compound	case	theory	remark	energy referenced to hydrogen adsorbed on the surface [eV]
Ir(111) with subsurface interstitial H	15.5 H/nm² adlayer (9 per cell), weakest-bound atom placed in its most stable position at most 2.15 Å beneath the surface, all others adsorbed	r2SCAN+rVV10 on rescaled rev-vdW-DF2 geometries	the same calculation in rev-vdW-DF2 missed its lab check on pure metals	1.11
subsurface interstitial H under the Si-terminated tetragonal MoSi2(112) surface	the most weakly bound atom of an adsorbed layer of 9.7 H atoms/nm² (8 per cell), with the others left on the surface, most stable site 2.15 to 4.3 Å deep	rev-vdW-DF2	this method missed its lab check on pure metals	1.19
subsurface H interstitial at the Al-terminated Al3Ta(110) surface	least strongly bound atom of the H adlayer (10.0 nm⁻², 7 per cell), lowest-energy site at a depth of 2.15 to 5 Å, other adatoms remaining on the surface	RPBE on rescaled rev-vdW-DF2 geometries	the same calculation in rev-vdW-DF2 missed its lab check on pure metals	0.76
Cu(111) with subsurface interstitial H	9.9 H/nm² adlayer (5 per cell), weakest-bound atom placed in its most stable position at most 2.15 Å beneath the surface, all others adsorbed	RPBE on rescaled rev-vdW-DF2 geometries	the same calculation in rev-vdW-DF2 missed its lab check on pure metals	0.54